Computed values

r2SCAN run on Al₃Pt₂ (space group P-3m1, no. 164) finished: a = 4.2112 Å, cell parameter along the c axis = 5.1934 Å; vs expt.: a = 4.208, c = 5.172 Å (Ni2Al3 type)
r2SCAN run on Al₀.₇₅Sc₀.₂₅N:Lu (8.33 cat%), layered hexagonal structure with the layers fixed flat, cell and ions relaxed to zero stress, single Al₃₂Sc₁₂Lu₄N₄₈ SQS cell (remark: not checked against measurements) finished: lattice constant a = 3.449 Å, cell parameter c = 4.327 Å